DFT results

| compound | space group | case | theory | remark | result |
|---|---|---|---|---|---|
| TiCd | R-3m, No. 166 | - | PBE | - | electronic density of states near the Fermi level (within about 0.2 eV) 0.916 states/eV per atom; mean Fermi speed 2.851 10⁵ m/s |
| NbMo<sub>2</sub> | P-3m1, No. 164 | - | MACE-MPA-0 (machine-learned potential) | - | G<sub>Hill</sub> 93.05 GPa; Young's modulus (Voigt–Reuss–Hill average) 251.3 GPa; elastic stiffness coefficient c<sub>11</sub> 399.2 GPa; elastic stiffness coefficient c<sub>12</sub> 209.1 GPa; elastic stiffness coefficient c<sub>13</sub> 236.4 GPa; elastic stiffness coefficient c<sub>33</sub> 362.8 GPa |
| Ge4S2SeTe | Cm | +3% uniaxial strain along [001], other dimensions held | RPBE | doubtful: it relaxed to a cell whose proportions differ from the given one's by over 8% | E<sub>strain</sub> 4.079 meV per atom; applied uniaxial stress (σ > 0 for tension) 1.737 GPa; hole effective mass (harmonic mean over directions) 1.095 m_e |
| Ga4As3P | Cm | - | PBEsol | - | shortest Ga–neighbor distance in the first coordination shell 2.373 angstrom; first-shell Ga bond distance (max.) 2.458 angstrom |
| MoSeTe | R3m, No. 160 | - | vdW-DF2 | without LO-TO splitting | top zone-centre optical mode 280 cm^-1 |
| Pt<sub>3</sub>PdSi<sub>4</sub> | Pm, No. 6 | under biaxial strain of +1.2% in the (100) plane | SevenNet-0 (machine-learned potential) | - | E<sub>strain</sub> 2.258 meV per atom; average in-plane stress (tensile positive) 1.964 GPa |
| Ti<sub>3</sub>C<sub>2</sub>Ge MAX phase | - | -2% uniaxial strain parallel to [1-100] | PBEsol | - | volume per atom 11.9 Å³/atom |
| beta-LiAl | Fd-3m | +3% uniaxial strain along [001] | PET-OMAD-S (machine-learned potential) | - | frequency of the lowest Γ-point optical mode (negative values denote imaginary frequencies) 252.8 cm^-1 |
| InAlPAs | Pmm2, No. 25 | - | rSCAN | - | volume per atom 24.1 Å³/atom |
| Cs<sub>4</sub>Pb<sub>3</sub>GeBr<sub>12</sub> | Im-3m, No. 229 | - | r2SCAN | - | CBM effective mass 0.21 m_e |
| ZrReS<sub>4</sub> | P-6m2, No. 187 | - | PBE+D3(BJ) | doubtful | net magnetization 0.00 μB/atom |
| InAlSb2 | P-4m2 | at 2 GPa | MACE-MPA-0+D3(BJ) (machine-learned potential) | without LO-TO splitting | top zone-centre optical mode 311 cm^-1 |